Task: estimate the r2SCAN result for ScB₃O₆ (Ibam).
Answer: density 3.23 g/cm³, energy above competing phases 67 meV/atom and cohesive energy 6.82 eV/atom

Q: What does r2SCAN+U give for W₁₆CuSr₇O₄₈ (P1)?
A: The density is 7.06 g/cm³ and the energy above competing phases is 106 meV/atom.

Task: estimate the r2SCAN+U result for MnLaSrSbO₆ (Pc).
Answer: density 6.25 g/cm³ and energy above competing phases -23 meV/atom

Task: estimate the HSE06 result for MoNd₃O₇ (P2₁2₁2₁).
Answer: density 6.78 g/cm³ and energy above competing phases 18 meV/atom

Task: estimate the r2SCAN+rVV10 result for Zn4TeS3 (P-43m).
Answer: density 4.71 g/cm³, energy above competing phases 54 meV/atom and cohesive energy 3.12 eV/atom

Task: estimate the r2SCAN result for Cd₃Rh₄Sc (I4/mmm).
Answer: density 10.16 g/cm³, energy above competing phases 16 meV/atom, cohesive energy 4.04 eV/atom and states at Fermi level 0.40 per eV per atom

Task: estimate the r2SCAN+rVV10 result for Sn₂CdMgP₄ (I4̄).
Answer: density 4.14 g/cm³, energy above competing phases -1 meV/atom and cohesive energy 3.32 eV/atom

Task: estimate the r2SCAN+rVV10 result for ScGe₂ (Cmcm).
Answer: density 5.79 g/cm³, cohesive energy 4.72 eV/atom and states at Fermi level 0.355 per eV per atom